{"formula": "LiFe2Br8", "sg": "P-1", "xc": "r²SCAN+U+rVV10", "hole mass along an axis tilted 15° from [110] [m_e]": 2.5, "hole mass along an axis tilted 20° from [01−1] [m_e]": 10, "hole mass along an axis tilted 15° from [1−1−1] [m_e]": 13}
{"formula": "NaAg2VF8", "sg": "Pm", "xc": "r²SCAN+rVV10", "E_form [eV per atom]": -2.38}
{"formula": "Ir2TiGe", "sg": "I4/mmm", "xc": "r²SCAN", "main component Vzz of the EFG tensor at Ir [×10²¹ V/m²]": 4.10, "asymmetry parameter of the electric field gradient at Ir": 0.00, "Ir NQCC (absolute value) [MHz]": 80.9, "position of the highest-frequency peak in the iridium NQR spectrum [MHz]": 40.4}
{"formula": "Y4ScMg", "sg": "P4/mmm", "xc": "r²SCAN", "molecular-field ordering temperature [K]": 586, "Curie-Weiss temperature θCW [K]": 99}
{"formula": "θ-Al2O3", "sg": "C2/m", "case": "vacancy of O next to a vacancy of O", "xc": "PBE0", "E_bind (positive means attraction) for (V_O-V_O)^•• formed from V_O^× + V_O^•• [eV]": 0.32, "E_bind (positive means attraction) for (V_O-V_O)^× formed from V_O^× + V_O^× [eV]": 0.09, "E_bind (positive means attraction) for (V_O-V_O)′ formed from V_O′ + V_O^× [eV]": 0.23}
{"formula": "Mg5Au", "sg": "P-62m", "case": "197Au Mössbauer spectrum", "xc": "r²SCAN", "electric quadrupole splitting at the gold nucleus [mm/s]": -0.46, "main component Vzz of the EFG tensor at Au [×10²¹ V/m²]": -4.33, "asymmetry parameter of the electric field gradient at Au": 0.00}
{"formula": "Dy3Co11B4", "sg": "P6/mmm", "xc": "r²SCAN", "plasma frequency [eV]": 2.70, "Fermi-surface rms average of vF [×10⁵ m/s]": 2.69, "ρλ [×10⁻¹⁶ Ω m²]": 21.2, "lowest plasma frequency ωp [eV]": 2.50, "maximum plasma frequency [eV]": 3.07, "resistivity–mean free path product along the best axis [×10⁻¹⁶ Ω m²]": 20.5}
{"formula": "Ba2Ni3N2", "sg": "Aea2", "xc": "r²SCAN", "energy above hull (E_hull) [meV atom⁻¹]": 18}